r2SCAN predicts that Be2Zn3O5 (space group P21, No. 4) has a ΔH_f of -2.1 eV atom⁻¹. r2SCAN+rVV10 predicts that CuAg2PO4 (space group P21/m, No. 11) has a mean atomic volume of 13 Å³/atom. r2SCAN predicts that ErFe3N4 (space group P3121) has a mass per unit volume of 6.85 g/cm³ and a formation energy ΔE_cp relative to the most competing phases of 122 meV/atom. r2SCAN+rVV10 predicts that beta-KrF2 has a mass per unit volume of 3.51 g/cm³, a formation energy ΔE_cp relative to the most competing phases of 19 meV/atom and an E_coh of 0.73 eV atom⁻¹. Experiment gives KrF2 (tetragonal) a density of 3.24 g/cm³ (298 K). r2SCAN predicts that Fe6LiP4 (space group P-6m2, No. 187) has a mean atomic volume of 12 Å³/atom. r2SCAN gives In2Na3 (space group I213, No. 199) an incompressibility of 14 GPa. spin-polarised G0W0 from HSE06 predicts that La2FeVO6 (space group C2/m) (start: HSE06) has a separation between the conduction band edge and the lowest unoccupied d level in G₀W₀ starting from HSE06 of 0.00 eV. r2SCAN+rVV10 predicts that IrTeF7 (space group P21, No. 4) has a net magnetization of 0.0 μ_B/atom. r2SCAN gives CoNiCu4K2S5 (space group I-4m2, No. 119) an elastic shear modulus of 25 GPa and a Young modulus of 64 GPa. HSE06+D3 predicts that RuPoBr6 (space group P-1, No. 2) has a ΔH_f of -0.4 eV atom⁻¹. r2SCAN+rVV10 predicts that Bi4Te5 (space group P-3m1, No. 164) has a mean atomic volume of 35 Å³/atom. r2SCAN+rVV10 gives GaMg2PN4 (space group Pmn21, No. 31) a net magnetization of 0.0 μ_B/atom. r2SCAN+U+rVV10 predicts that PdFeBi2O6 (space group Pc, No. 7) has a highest magnetic moment on any atom of 3.88 μB, a magnetic polarization J of 0.00 T, a Fermi-level spin polarization magnitude of 0.00 % and an E(lowest non-FM order) − E(FM) of -125 meV per magnetic atom. r2SCAN+U+rVV10 predicts that Fe2NiCl6 (space group C2/c, No. 15) has a ΔH_f of -1.2 eV atom⁻¹. r2SCAN+U gives Fe8MgCa4O17 (space group C2, No. 5) (remark: the magnetic order is undecided) a net magnetization of 0.3 μ_B/atom. r2SCAN gives RbSbO3 (space group R-3) an incompressibility of 69 GPa. r2SCAN gives MoTaSr2O6 (space group I4/m, No. 87) a net magnetization of 0.0 μ_B/atom. r2SCAN predicts that Ti2V5Ga (space group Fm-3m) has a computed electronic band gap of 0.0 eV. r2SCAN gives Ag2CuHf (space group Pmmn, No. 59) a ΔH_f of 0.0 eV atom⁻¹. HSE06 gives GeS2 (space group I41/a, No. 88) a computed smallest valence-to-conduction band separation at the same k-point of 3.99 eV, a mass per unit volume of 1.19 g/cm³ and a formation energy ΔE_cp relative to the most competing phases of 7 meV/atom. Experimentally, GeS2 (phase not stated) has a density of 3.01 g/cm³. r2SCAN predicts that Cr2CoGa (space group P4mm) has a mean atomic volume of 13 Å³/atom. the learned potential PET-OMATPES, at its own relaxed structure and not DFT's gives Ni3VHf2 (space group Immm, No. 71) a mean atomic volume of the MLFF-optimized structure of 14.69 Å³/atom, a formation energy from a machine learning potential at its own optimized geometries of -0.330 eV atom⁻¹ and an energy relative to competing phases from a machine-learning potential at its own optimized geometries of 105 meV/atom. r2SCAN predicts that a (001)-oriented surface of MnTaLu2C3 (space group Cm, No. 8) has a surface energy of 1.9 J m-2. r2SCAN predicts that Mo2SrO6 (space group Fm-3m, No. 225) has a net magnetization of 0.0 μ_B/atom.